Calculated properties

* zirconium telluride Zr$_{5}$Te$_{6}$ (P-3m1), $\mathrm{Ru_{Zr}}$ (site 1 of 4), substitution level 1/15: optB86b-vdW density of states within about 0.4 eV of the Fermi level 0.699 states/eV per atom
* W4Ru3Co (Fmmm): GGA-PBEsol density of states within about 0.4 eV of the Fermi level 0.884 states/eV per atom
* lanthanum iridium rhodium germanide La$_{2}$Ir$_{4}$RhGe$_{3}$ (P-4m2), neutral $\mathrm{Ir_{Ge}}$ (4-fold site), supercell size: 30 atoms: GGA-PBEsol density of states within about 0.4 eV of the Fermi level 0.636 states/eV per atom
* intermetallic ZrV$_{4}$Ru$_{5}$ (P4/mmm), neutral $\mathrm{Zr_{Ru}}$ (14-fold site), supercell size: 40 atoms: HISS density of states within about 0.4 eV of the Fermi level 0.587 states/eV per atom